An iodine substitutional in trigonal tellurium (under +1% of biaxial strain in the (0001) plane, 3.7% I) was studied in PBE+D3(BJ), where its unit-cell parameter a equals 4.353 angstrom, its lattice parameter c equals 6.084 angstrom, its ⟨d⟩ from the doped site to its 2 NNs equals 3.216 angstrom and its change in cell volume per atom equals 3.138 %.
Within GGA-PBE, Zn5SeTe4 (I-4) is found to have a hole effective mass (harmonic mean over directions) of 0.198 m_e.
A neutral Ta vacancy in Ta2F (Fmmm) (36-atom cell, Ta-rich) was studied in GGA-PBEsol, where its formation energy equals 1.52 eV.
Within revPBE, the (0001) surface of CoCu2 (P-3m1) (19.0 Å film) is found to have a magnetic moment of 0.55 μB per atom.
W2MoN3 (R32, No. 155) was studied in AM05, where its mean density of states in a window of roughly ±0.4 eV centred on E_F equals 0.534 states/eV per atom.
WMo2VSO7 (Cm) was studied in PET-OMAD-S (machine-learned potential) (remark: doubtful: it includes the strain energy of another functional's geometry), where its enthalpy of mixing ΔH_mix from the Cm end members WMo2VS8 and WMo2VO8 equals 22.33 meV/atom.
Within MACE-MPA-0 (machine-learned potential), a NbVO4(100) slab (P-421m, No. 113) (9.4 Å film) is found to have a surface energy γ of 0.92 J/m².
Al4C2SO (Pm, No. 6) was studied in MACE-MPA-0 (machine-learned potential), where its V/N equals 14.6 Å^3/atom.
Within GGA-PBEsol, a free-standing 2D crystal of indium monotelluride is found to have a unit-cell parameter a of 4.281 angstrom and an out-of-plane distance between the outermost atoms of 5.547 angstrom.
Within GGA-PBE, the (001) surface of CoPdSi2 (P21) (9.3 Å film) is found to have a vacuum work function of 4.72 eV.
Within r2SCAN+D3(BJ), Sr substituting for Ba in BaSn5 (P6/mmm) (25% Sr) (remark: doubtful) is found to have a mean density of states in a window of roughly ±0.4 eV centred on E_F of 0.467 states/eV per atom.
Within HSE06@PBE, a free-standing 2D crystal of LiO4I (I41/a, No. 88) (4 layers) is found to have a VBM depth below vacuum of 9.76 eV.